Calculated properties

amorphous Ta2O5 with 4.7 OH per nm², reaction O-Hf(C5H5)(NMe2)2* + H2O → O-Hf(C5H5)(NMe2)(OH)* + HNMe2 (co-reactant's ligand exchange; following O-H* + HfCp(NMe2)3 → O-Hf(C5H5)(NMe2)2* + HNMe2; the grafted Hf is bonded to one O of the surface), 1.27 nm² cell; r²SCAN+rVV10 (remark: one patch of a glass that a learned potential made); q_Bader of the reacting Hf atom at the TS: 2.45 e; q_Bader of the reacting N atom at the TS: -1.22 e
wurtzite AlN with La on 8.33% of the cation sites, with the dopants confined to every second basal plane, stress-free, Al44La4N48 cell, uniform polarization reversal through the layered hexagonal structure; DFT (PBEsol) (remark: the same calculation in r2SCAN+rVV10 missed its lab check; real films switch at far lower fields); intrinsic Ec from the steepest slope of the path (forward): 38.0 MV/cm; intrinsic coercive field from the maximum slope of the switching path, backward: 38.7 MV/cm
gas-phase reaction SiH2(NHtBu)2 + NH3 → SiH2(NH2)(NHtBu) + tBuNH2; ωB97M-V//PBE0-D3(BJ) (remark: not checked against measurements); reaction enthalpy at 298 K: 3.5 kJ mol⁻¹; Gibbs free energy of reaction at 298 K and 1 bar: -7 kJ mol⁻¹; Gibbs free energy of reaction at 500 K and 1 bar: -17 kJ mol⁻¹; Gibbs free energy of reaction at 700 K and 1 bar: -27 kJ mol⁻¹
gas-phase reaction SbCl3(PMe3) → SbCl3 + PMe3; a collision-limit estimate on PBE0-D3(BJ) (remark: not checked against measurements); upper bound on log10(k∞/s⁻¹) at 200 °C: 10.2; upper bound on log10(k∞/s⁻¹) at 300 °C: 11.7; upper bound on log10(k∞/s⁻¹) at 400 °C: 12.7